Simulation summary

Calculations on a shorted capacitor of tetragonal (P4mm) PbZr0.5Ti0.5O3 (001) between VN(001) electrodes (17 cation planes thick, ending in (Zr,Ti)O2, ordered alloy, rock-salt VN strained to fit the film, abrupt single-domain model) with r2SCAN+rVV10 (remark: not checked against measurements) yield a lower principal strain of the electrode to fit the film (positive if tensile) of -2.7 % and a higher principal strain of the electrode to fit the film (positive if tensile) of -2.7 %.
Calculations on a wurtzite-structured ZnO(0001) thin film with nitrogen-terminated MoN(0001) top and bottom electrodes shorted together (8 cation planes thick, NiAs-type MoN strained to fit the film, abrupt single-domain model) with r2SCAN+rVV10 (remark: not checked against measurements) yield a lower principal strain of the electrode to fit the film (positive if tensile) of -2.0 % and a higher principal strain of the electrode to fit the film (positive if tensile) of -2.0 %.
Calculations on a short-circuit capacitor model of (001) ZrO2 in the monoclinic P21/c structure, contacted on both sides by TiN(111) with N termination (8 cation planes thick, clamped to the polar phase's lattice, twofold axis a along the polar phase's long axis, rock-salt TiN strained to fit the film, abrupt single-domain model) with r2SCAN+rVV10 (remark: not checked against measurements) yield a lower principal strain of the electrode to fit the film (positive if tensile) of 1.7 % and a higher principal strain of the electrode to fit the film (positive if tensile) of 1.9 %.
With r2SCAN+rVV10, we obtain for a tetragonal P4mm PbZr0.5Ti0.5O3(001) ferroelectric capacitor with V(001) electrodes under short-circuit boundary conditions (16 cation planes thick, ending in (Zr,Ti)O2 below and PbO above, ordered alloy, bcc V strained to fit the film, single domain) (remark: not checked against measurements) a lower principal strain of the electrode to fit the film (positive if tensile) of -5.3 % and a higher principal strain of the electrode to fit the film (positive if tensile) of -5.3 %.
With r2SCAN+rVV10, we obtain for the Mo(110)/w-Zn0.67Mg0.33O(0001)/Mo(110) capacitor in short circuit (8 cation planes thick, ordered alloy with zigzag chains of the rarer cation, bcc Mo strained to fit the film, single domain) (remark: not checked against measurements) a lower principal strain of the electrode to fit the film (positive if tensile) of -5.3 % and a higher principal strain of the electrode to fit the film (positive if tensile) of 3.1 %.
With r2SCAN+rVV10, we obtain for a shorted capacitor of polar (Pca21) ZrO2 (111) between Ru(0001) electrodes (8 cation planes thick, hcp Ru strained to fit the film, abrupt single-domain model, polarization counted from cubic fluorite) (remark: not checked against measurements) a lower principal strain of the electrode to fit the film (positive if tensile) of 0.4 % and a higher principal strain of the electrode to fit the film (positive if tensile) of 3.1 %.